HSE06 run on Rb₈SeSTe₂ (P2/m, No. 10) finished: me* = 0.32 m₀
PBEsol run on SrCaAu₂Ga₂ (P3̄m1, No. 164), uniaxial [0001] strain of -1% (remark: doubtful: the k-mesh, or the interpolation on it, may be too coarse) finished: DOS near EF (about ±0.2 eV) = 0.560 states/eV per atom
r2SCAN run on MnPdPtO₆ (P312, No. 149) finished: largest atomic spin magnetic moment = 2.921 μB
PET-MAD-S 1.6 (machine-learned potential) run on B₆NP₅ (Pmm2, No. 25), (001) in-plane biaxial strain of -3% finished: volume = 10.2 Å3/atom
r2SCAN run on Mg₂SnS₂Te (P3m1, No. 156) finished: calculated density = 4.375 g/cm³, average nearest-neighbour interatomic distance = 2.736 angstrom, a = 3.961 angstrom, cell length c = 10.03 angstrom, ⟨dNN⟩ (Mg site, 6-fold coordination) = 2.754 angstrom
PBEsol run on HgMg3S4 (R3m) finished: c13 = 40.89 GPa, c33 = 91.32 GPa, c44 = 15.14 GPa, ν_VRH = 0.366, longitudinal sound velocity vl (polycrystalline) = 4.765 km/s, speed of sound (shear waves, polycrystal) = 2.188 km/s
CHGNet 0.3.0 (machine-learned potential) run on AuCu (Pm3̄m, No. 221), (001) in-plane biaxial strain of -2.4% finished: strain energy = -0.805 meV per atom, average in-plane normal stress (+ tensile, − compressive) = 0.524 GPa
PBEsol+D3(BJ) run on C₈O₄Se₂ (Pnnm, No. 58) (remark: doubtful: it includes the strain energy of another functional's geometry) finished: E_form = 0.02 eV per atom
PBEsol run on Fe6InGe (P4/mmm) finished: DOS near EF (about ±0.2 eV) = 0.536 states/eV per atom, spin polarisation in the vicinity of the Fermi level = -62.29 %, largest atomic spin magnetic moment = 2.400 μB
BEEF-vdW run on MnFeGe₂ (Cmmm, No. 65) finished: DOS near EF (about ±0.4 eV) = 0.799 states/eV per atom, spin polarisation in the vicinity of the Fermi level = -34.65 %, largest atomic spin magnetic moment = 0.808 μB
r2SCAN run on AgAlTe₂ (silver aluminum telluride) (Amm2, No. 38) finished: R at 589 nm = 27.97 %, real refractive index (589 nm) = 3.189, absorption index k at 589 nm = 0.400, real refractive index (193 nm) = 1.477, absorption index k at 193 nm = 2.063
r2SCAN run on ErZrBi (P4/nmm, No. 129), 6 GPa finished: spin polarisation in the vicinity of the Fermi level = -67.37 %, largest atomic spin magnetic moment = 2.572 μB
r2SCAN run on tetragonal LiYO₂ finished: E_form = -3.21 eV per atom
optB88-vdW run on TiZrSe2Te2 (C2/m), on the lattice of HfZrSe2Te2 finished: calculated energy gap = 0.00 eV
HSE06 run on Y₄Pt₄Ga (C2/m, No. 12) finished: E_form = -1.29 eV per atom
r2SCAN run on C₁₆H₁₆N₂O₄ (P1̄, No. 2) (remark: doubtful: it includes the strain energy of another functional's geometry) finished: E_form = -0.26 eV per atom